{"compound": "tantalum vanadium oxide (TaVO5)", "space_group": "Pmn21, #31", "system": "(100) in-plane biaxial strain of +3%", "method": "PBE", "strain energy per atom [meV atom⁻¹]": 14.01, "mean in-plane stress σ_∥ (positive = tensile) [GPa]": 5.039}